Q: What does r²SCAN give for interstitial C near the interface of SiO2 on 4H-SiC(11-20) (0.9 Å into the amorphous SiO2 from interface 1, bonded to 1 C + 1 O at charge +2, bonded to 1 O at charge -2) (remark: one site in one model; one charge is only metastable; includes a wider rearrangement of the stack; the defect moves or rebonds away from this site; not converged with the cell's size; its depth differs with its charge; the same calculation in HSE06 missed its lab check)?
A: The ε(0/-1) − E_VBM, 4H-SiC is 3.19 eV and the ε(0/-2) − E_VBM, 4H-SiC is 2.71 eV.